DFT results

Ag5Pt3 [R-3m]
functional: optB88-vdW
E_form: -0.03 eV/atom

Hf3TeSe2H3I3 [Cm]
functional: SevenNet-l3i5+D3(BJ) (machine-learned potential)
bulk modulus B0: 66 GPa

AcCsF4 [P4/mmm], +2% uniaxial deformation along [001]
functional: r2SCAN
mean lateral strain ε_lat: -0.412 %

ScAlPAs [R3m], +0.5% biaxial strain in the (11-20) plane
functional: r2SCAN
remark: without LO-TO splitting
top zone-centre optical mode: 419 cm-1

Ga3Al2CuO8 [R3m]
functional: MACE-MPA-0 (machine-learned potential)
bulk modulus B0: 180 GPa

ZnGaInO4 [R3m], +1% (10-10) biaxial strain
functional: LDA
E(ε) − E(0): 1.702 meV/atom
mean in-plane stress (negative in compression): 2.532 GPa

TaAsO5 [P4/nmm], -3.6% uniaxial deformation along [110]
functional: PBEsol
remark: without LO-TO splitting
top zone-centre optical mode: 1005 cm-1

Pb4Se2STe [Cmmm]
functional: B3LYP
calculated electronic band gap: 1.39 eV

Si2Sb2TeSe5 [P1]
functional: r2SCAN+D3(BJ)
ω_max(Γ) of the simulation cell: 536.5 cm-1
mixing energy relative to SiSbTe3 and SiSbSe3 in the R-3 structure: 3.683 meV/atom

SnNbZr [I4/mmm], under biaxial strain of +3% in the (110) plane, other dimensions fixed
functional: PBEsol
lowest optical phonon frequency at Γ (imaginary shown as negative): 79.97 cm-1

BiSb3STe5 [Pm], -1.2% uniaxial deformation along [001]
functional: r2SCAN+D3(BJ)
E(ε) − E(0): 0.414 meV/atom
uniaxial stress σ (positive in tension): -0.337 GPa

MnScAsO [P4/nmm], +0.5% (001) biaxial strain
functional: r2SCAN
mean atomic volume: 15.5 Å³ per atom